Simulation summary

Compound	Symmetry	Functional	Result
Zr₆In₂Al	P-62m, hexagonal	DFT (r2SCAN)	⟨V_Bader⟩(Zr) 19.8 Å3; ⟨V_Bader⟩(In) 29.6 Å3; ⟨V_Bader⟩(Al) 24.7 Å3
MnNbTe₂	Cmce, orthorhombic	r²SCAN+rVV10	⟨V_Bader⟩(Mn) 12.6 Å3; ⟨V_Bader⟩(Nb) 16.4 Å3; ⟨V_Bader⟩(Te) 34.9 Å3
CsTlCeBr6	P-31c	r²SCAN+rVV10	⟨V_Bader⟩(Cs) 39.8 Å3; ⟨V_Bader⟩(Tl) 33.3 Å3; ⟨V_Bader⟩(Ce) 18.8 Å3; ⟨V_Bader⟩(Br) 43.1 Å3
MoFeP	Pnma, orthorhombic	DFT (r2SCAN)	⟨V_Bader⟩(Mo) 12.9 Å3; ⟨V_Bader⟩(Fe) 9.8 Å3; ⟨V_Bader⟩(P) 13.2 Å3
Sr₆Pd₂Pt	Pnnm, orthorhombic	DFT (r2SCAN)	⟨V_Bader⟩(Sr) 31.3 Å3; ⟨V_Bader⟩(Pd) 55.2 Å3; ⟨V_Bader⟩(Pt) 50.9 Å3
Ce₂CoIn₈	P4/mmm, tetragonal	DFT (r2SCAN)	⟨V_Bader⟩(Ce) 22.3 Å3; ⟨V_Bader⟩(Co) 16.4 Å3; ⟨V_Bader⟩(In) 25.6 Å3
CaRu2C2	I4/mmm	DFT (r2SCAN)	⟨V_Bader⟩(Ca) 13.8 Å3; ⟨V_Bader⟩(Ru) 15.7 Å3; ⟨V_Bader⟩(C) 13.0 Å3
CaCoTa₂N₄	Cmcm, orthorhombic	DFT (r2SCAN)	⟨V_Bader⟩(Ca) 11.0 Å3; ⟨V_Bader⟩(Co) 9.1 Å3; ⟨V_Bader⟩(Ta) 10.4 Å3; ⟨V_Bader⟩(N) 12.0 Å3
Ac₂Pd₂Au	Cmmm, orthorhombic	DFT (r2SCAN)	⟨V_Bader⟩(Ac) 25.6 Å3; ⟨V_Bader⟩(Pd) 23.5 Å3; ⟨V_Bader⟩(Au) 32.0 Å3
TaNb₂Au	P4mm, tetragonal	DFT (r2SCAN)	⟨V_Bader⟩(Ta) 16.6 Å3; ⟨V_Bader⟩(Nb) 16.2 Å3; ⟨V_Bader⟩(Au) 22.0 Å3
Mg4NiPd2	R-3m	DFT (r2SCAN)	⟨V_Bader⟩(Mg) 6.6 Å3; ⟨V_Bader⟩(Ni) 20.7 Å3; ⟨V_Bader⟩(Pd) 36.4 Å3
C14H13ClCuN2O6	P-1	r²SCAN+rVV10	⟨V_Bader⟩(N) 12.3 Å3; ⟨V_Bader⟩(H) 4.9 Å3; ⟨V_Bader⟩(Cu) 11.5 Å3; ⟨V_Bader⟩(C) 8.8 Å3; ⟨V_Bader⟩(O) 16.1 Å3; ⟨V_Bader⟩(Cl) 32.3 Å3